Calculated properties

We ran rev-vdW-DF2 on 1-dimethylamino-2-methyl-2-propanol adsorbed on bare Cu(111) (coverage 1.14 × 10¹⁴ cm⁻², molecular state) and found that its shortest bond from adsorbate O to surface Cu is 2.23 Å.